Ca2PtO4 (Cmmm) by HSE -> electron band mass 1.11 m0
CO2 (C2221) by PBEsol+D3 -> computed band-gap energy 6.9 eV
orthorhombic GeCSn₆ (Cmm2, orthorhombic) by PET-MAD-S 1.6 (machine-learned potential) -> formation enthalpy 0.5 eV per atom
tetragonal CoCuRbTe₂ (I4̄m2, tetragonal) by HSE -> largest on-site spin moment 2.511 Bohr magnetons
orthorhombic PbNa₂I₄ (Imma, orthorhombic), Imma order with 62% unlike pairs by MS2 -> computed band-gap energy 1.5 eV
rhombohedral AlCd₃ScO₆ (R3m, rhombohedral) by MACE-MPA-0 (machine-learned potential) -> single-crystal elastic constant C44 17.35 GPa, Poisson's ratio (Voigt–Reuss–Hill average) 0.389, speed of sound (longitudinal, polycrystalline) 5.457 km/s, shear sound speed (polycrystalline) 2.324 km/s, Debye temperature from elastic wave velocities 326.3 K
tetragonal LiAu₈ (I4/mmm, tetragonal), on the lattice of Pt8Li by r²SCAN -> average nearest-neighbor distance ⟨dNN⟩ 2.696 angstrom, ⟨d⟩ from the Au site to its 12 NNs 2.763 angstrom
monoclinic MnNaO₂ (P2/c, monoclinic), -0.75% uniaxial strain along [001] by HSE -> magnetic moment 0.0 μB/atom
hexagonal HfKCl₃ (P6₃/mmc, hexagonal) by TM -> formation enthalpy -1.6 eV per atom
TaW3Se8 (Imm2) by GFN1-xTB (tight binding) -> mean density of states in a window of roughly ±0.4 eV centred on EF 0.351 states/eV per atom
Cd2Hg3S2Te3 (Imm2), at 6 GPa by r²SCAN -> cell length a 4.029 angstrom, unit-cell parameter b 5.692 angstrom, c 20.41 angstrom, ρ_calc 9.038 g cm⁻³, average nearest-neighbor distance ⟨dNN⟩ 2.770 angstrom, minimum first-shell distance around Hg 2.694 angstrom
tetragonal GaCuCl₄ (I4̄, tetragonal) by LDA -> computed band-gap energy 1.9 eV
orthorhombic GaPdNiSrSi (Pma2, orthorhombic) by LDA -> computed band-gap energy 0.0 eV
ZrMn6GaSi5 (P-6m2) by GGA-PBEsol -> magnetic moment 0.7 μB/atom
tetragonal AlKSe₂ (I4/mcm, tetragonal), -1.2% biaxial strain in the (001) plane by revTPSS -> atomic volume 26 Å³ per atom
ScRhGe (P-62m) by HSE -> mean density of states in a window of roughly ±0.2 eV centred on EF 0.250 states/eV per atom